DFT results

Q: What does r2SCAN give for Bi₂MgCs₄ (#61)?
A: The formation energy per atom is -0.5 eV per atom.

Q: What does r2SCAN give for Tc₅W₂Ge₂ (#107)?
A: The formation energy per atom is 0.0 eV per atom.

Q: What does r2SCAN give for Sc₃NaC (#221) (no spin)?
A: The formation energy per atom is -0.1 eV per atom.

Q: What does PBEsol give for AgTiS2 (P63/mmc)?
A: The formation energy per atom is -1.0 eV per atom.